Calculated properties

| Formula | Case | Functional | Remark | Result |
|---|---|---|---|---|
| the aqueous cleavage of the Si-C bond of Si(OH)3-CH2SiH3 (a cluster model of SiC or SiCO) by NH2O⁻ | 3 further explicit waters, etchant at 1 mol/L, associative path | r2SCAN-D4/SMD//B3LYP-D4 | this method missed its lab check | ΔG(separated reactants → reactant complex) at 25 °C -28.3 kJ/mol; ΔG of TS1 for Si-O bond formation at 25 °C with respect to the separate reactants 18.7 kJ/mol; relative Gibbs energy of the intermediate adduct (25 °C, separated reactants taken as zero) 13.8 kJ/mol; Gibbs free energy change ΔG on going from the separated reactants to the second TS (Si–C scission and hydrogen transfer) at 25 °C 98.0 kJ/mol; ΔG of the product complex vs. separated reactants (25 °C) -91.7 kJ/mol |
| Rh | (110) top surface, current in that plane and perpendicular to [1-10], single crystal with fully diffuse surfaces | r2SCAN + a Boltzmann size-effect model | not checked against measurements | line resistivity at 295 K (5 nm CD, aspect ratio 1) 12.5 micro-ohm cm; line resistivity at 295 K (10 nm CD, aspect ratio 1) 8.36 micro-ohm cm; line resistivity at 295 K (20 nm CD, aspect ratio 1) 6.32 micro-ohm cm |
| amorphous indium gallium zinc oxide with an atomic ratio of In:Ga:Zn = 2:1:3 | Zn atom (bonded to 4 O at 1.94 to 2.02 Å), defect-free, quenched sample 1 | r2SCAN meta-GGA | such values missed their lab check; a learned potential made the glass; the sign means little, as η is near 1 | zinc-67 quadrupolar coupling C_Q 13.1 MHz; asymmetry parameter η of the electric field gradient tensor 1 |
| gaseous Ru(CO)(N2) | name: carbonyl(dinitrogen)ruthenium | PBE0-D3(BJ)//ωB97X-D3(BJ) | not checked against measurements | vertical ionization potential 7.63 eV; ionization energy (adiabatic) 7.53 eV; EA (vertical) 1.09 eV; EA (adiabatic) 1.24 eV; anion vertical electron detachment energy (VEDE) 1.26 eV |
| SiI$_{3}$* → SiI$_{2}$* + I* on Mo(321) | - | harmonic transition-state theory on optB88-vdW//rev-vdW-DF2 | the same calculation in rev-vdW-DF2 missed its lab check on barriers; a reactant or product has no intact minimum; further bonds break past the saddle | 200 °C forward rate constant, log10(k/s⁻¹) 11.9; 300 °C forward rate constant, log10(k/s⁻¹) 12.0; 400 °C forward rate constant, log10(k/s⁻¹) 12.0 |
| ytterbium-doped ZrO$_{2}$ in the polar Pca2_1 phase, Yb on 12.5% of cation sites with compensating V_O on 3.12% of O sites | stress-free, one quasi-random Zr28Yb4O62 cell, uniform polarization reversal through the tetragonal structure | HSE06 on r2SCAN+rVV10 geometries | not checked against measurements; the path passes a structure below both polar states | energy barrier to polarisation reversal, ΔE$_{b}$ 8.9 meV per formula unit |
| amorphous In-Ga-Zn oxide (In:Ga:Zn = 10:1:1) | O atom (bonded to 4 In; 3.56 Å from the defect) at an O vacancy (charge +2; the missing O was bonded to 3 In; nearest metals In at 2.4 Å, In at 2.6 Å, In at 2.9 Å, In at 2.9 Å and Zn at 3.2 Å) | LAK on r2SCAN geometries | such values missed their lab check; a learned potential made the glass | ¹⁷O quadrupolar coupling constant C_Q 1.76 MHz |
| the sublimation 2 Cu(OAc)(s) → Cu2C4H6O4(g) | chain structure, space group P21/m, 4 formula units per primitive cell | rev-vdW-DF2 | this method missed its lab check on differences between like compounds; a free molecule has an imaginary mode | Δ_subE_ZPE -3.6 kJ/mol |
| HCOOH on an initially clean, non-crystalline InGaZnO$_{4}$ surface | coverage 0.86 per nm², intact | HSE06-D3//r2SCAN+rVV10 | not checked against measurements; one small patch, and a learned potential made the glass; at best metastable, as a reacted form is lower in r2SCAN+rVV10 | adsorption energy, defined as E(adsorbate/surface) − E(surface) − E(free adsorbate) -1.42 eV |
| a free-standing (100) film of 8 cation layers cut from tetragonal (P42/nmc) Hf0.5Zr0.5O2 | indexed on a 3.6 × 3.6 × 5.2 Å cell, Hf and Zr in alternate planes, with 3 × (O replaced by 2 F) on each face per 37 Å² cell | one-shot HSE06 on r2SCAN+rVV10 orbitals and geometries | not checked against measurements; it may have no barrier to the lower form; only metastable; the k-mesh can miss a band edge | higher of the two faces' vacuum levels minus the valence band edge energy 10.57 eV; IE (lower-E$_{vac}$ face) 9.92 eV; electron affinity E$_{ea}$ of the termination with the higher vacuum energy 4.67 eV; electron affinity (EA) on the lower-vacuum-level side 4.02 eV; calculated bandgap (counting any surface states) 5.9 eV |
| CH$_{2}$CH* → C$_{2}$H$_{2}$* + H* on Ir(111) | - | optB88-vdW//rev-vdW-DF2 | the same calculation in rev-vdW-DF2 missed its lab check | activation energy from the adsorbed reactant 0.42 eV |
| lutetium-doped ZrO$_{2}$ in the polar Pca2_1 phase, Lu on 6.25% of cation sites with compensating V_O on 1.56% of O sites | (001) film at 0% biaxial strain, one quasi-random Zr30Lu2O63 cell, single domain, axis 1 the long one and 3 along the polarization as counted from fluorite | r2SCAN meta-GGA | not checked against measurements | d33,f (clamped film, out-of-plane) -3.28 pm/V |